formula; space group; method; bulk elastic modulus [GPa]
BiPtHf; F-43m; r2SCAN+rVV10; 126